Simulation summary

When In8Al2N8BiSb (Pm) is calculated with HSE06 hybrid DFT, the computed electronic band gap is 0.00 eV.

We ran HSE06 hybrid DFT on tetragonal BeCN₂ (I4̄2d, tetragonal) (-0.75% biaxial strain in the (001) plane) and found that its computed electronic band gap is 5.83 eV.

When monoclinic Cu₄ZrSnS₆ (Cm, monoclinic) is calculated with TASK, the computed electronic band gap is 0.44 eV.

When monoclinic Cs₂PdHg₂Cl₈ (C2/m, monoclinic) (on the lattice of Rb2PdHg2Cl8) is calculated with DFT (PBEsol), the computed electronic band gap is 1.81 eV.